formula  space group  case  method  result
orthorhombic MnPd$_{6}$Zn$_{5}$  No. 65  (1 3 1) face  DFT (r2SCAN)  work function 4.23 eV
cubic Ti$_{3}$Al$_{2}$O  No. 213  -  DFT (r2SCAN)  resistivity at 300 K of a square wire 8 nm wide in r2SCAN, with any correction for spin-orbit coupling 156.1 μΩ cm; Drude lifetime of the electrons at 300 K 18.5 fs; phonon-limited resistivity at 77 K by Ziman's formula in r2SCAN, with any correction for spin-orbit coupling 7.54 μΩ cm; plasma energy in r2SCAN 1.58 eV; rise of the phonon-limited resistivity with temperature at 300 K in r2SCAN, with any correction for spin-orbit coupling 0.419 % per K; ratio of the highest to the lowest resistivity by direction in r2SCAN, with any correction for spin-orbit coupling 1.00